Computed values

r2SCAN on r2SCAN+rVV10 geometries predicts that a C atom (in C8H25N4Ti, which has no bond to the surface; bonded to 3 H and N; one of 8 alike) of reacted Ti(NMe2)4 (turned into C8H25N4Ti (with H from the slab, with no bond to the surface)) on H-covered Ru(0001) (θ = 1 ML, fcc sites) (at a coverage of 0.99/nm²) (remark: other products may be lower) has a ground-state q_Bader(C) of 0.25 e and an initial-state C 1s CLS range over like atoms (max − min) of 0.96 eV.
r2SCAN on r2SCAN+rVV10 geometries gives a C atom (bonded to 3 H and C; one of 3 alike) of intact adsorbed AlEt3 on TiN(111) with a complete O monolayer at the would-be N positions and 1/3 ML of H bound to O (at a coverage of 1.08/nm²) (remark: an idealized termination) a ground-state q_Bader(C) of -0.01 e.
r2SCAN on r2SCAN+rVV10 geometries gives a C atom (in a molecule with no bond to the surface; bonded to 3 C) of intact adsorbed benzaldehyde on amorphous SiO2 with 4.1 OH per nm² (coverage 0.69 per nm²) (remark: one small patch, and a learned potential made the glass; the surface is metastable, as it has a lower form; at best metastable, as a reacted form is lower) a ground-state q_Bader(C) of 0.06 e, a Bader charge of C with the core hole (hole charge included) of -1.27 e and an adsorbate's uptake of Bader electrons in response to core ionisation (overstates the charge transfer) of 0.08.
r2SCAN on r2SCAN+rVV10 geometries gives a C atom (bonded to 3 H and N; one of 2 alike) of intact adsorbed HNMe2 on adsorbate-free Mo(110) (at a coverage of 0.89/nm²) a ground-state q_Bader(C) of 0.29 e, a Bader charge of C with the core hole (hole charge included) of -0.82 e and an adsorbate's uptake of Bader electrons in response to core ionisation (overstates the charge transfer) of 0.40.
r2SCAN on r2SCAN+rVV10 geometries gives a C atom (in C9H21HfO3; bonded to H, O and 2 C; one of 3 alike) of the adsorbed product of the step O-H* + Hf(OiPr)4 → O-Hf(OiPr)3* + iPrOH on hydroxylated m-HfO₂(-111) slab with 2.3 singly coordinated and 2.3 bridge-bonded OH groups per nm² of surface (at a coverage of 0.76/nm²) (remark: the product may have lower forms) a ground-state q_Bader(C) of 0.59 e, a Bader charge of C with the core hole (hole charge included) of -0.52 e, an adsorbate's uptake of Bader electrons in response to core ionisation (overstates the charge transfer) of 0.16 and an initial-state C 1s CLS range over like atoms (max − min) of 0.19 eV.
r2SCAN on r2SCAN+rVV10 geometries predicts that a C atom (bonded to O, and to Ir of the surface) of intact adsorbed Mo(CO)6 on Ir(111) with a quarter monolayer of O adsorbed at fcc hollows in a (2×2) pattern (at a coverage of 0.98/nm²) (remark: partly dissociated, with a bond stretched by over 18%; at best metastable, as a reacted form is lower; a bond of the surface opens) has a ground-state q_Bader(C) of 0.95 e, a Bader charge of C with the core hole (hole charge included) of 0.21 e and an adsorbate's uptake of Bader electrons in response to core ionisation (overstates the charge transfer) of 1.19.
r2SCAN on r2SCAN+rVV10 geometries gives a C atom (bonded to 3 H and C; C-C 1.53 Å; one of 2 alike) of intact adsorbed GaEt3 on clean Si(100)-p(2×2) surface with asymmetric dimers (at a coverage of 0.85/nm²) (remark: at best metastable, as a reacted form is lower) a ground-state q_Bader(C) of 0.01 e, a Bader charge of C with the core hole (hole charge included) of -1.11 e, an adsorbate's uptake of Bader electrons in response to core ionisation (overstates the charge transfer) of 0.14 and an initial-state C 1s CLS range over like atoms (max − min) of 0.20 eV.
r2SCAN on r2SCAN+rVV10 geometries gives a C atom (in CH3Ga; bonded to 3 H and Ga) of reacted GaMe3 (split into CH3Ga (on O) and 2 × CH3 (on Al)) on clean α-Al₂O₃(0001) (at a coverage of 0.73/nm²) (remark: other products may be lower) a ground-state q_Bader(C) of -0.37 e, a Bader charge of C with the core hole (hole charge included) of -1.21 e and an adsorbate's uptake of Bader electrons in response to core ionisation (overstates the charge transfer) of 0.22.
r2SCAN on r2SCAN+rVV10 geometries predicts that a C atom (in CF; bonded to F, and to 3 Al of the surface) of reacted CF2 (split into CF (on Al) and F (on Al)) on adsorbate-free Al(111) (at a coverage of 0.91/nm²) (remark: other products may be lower) has a ground-state q_Bader(C) of -1.28 e, a Bader charge of C with the core hole (hole charge included) of -1.31 e and an adsorbate's uptake of Bader electrons in response to core ionisation (overstates the charge transfer) of 0.77.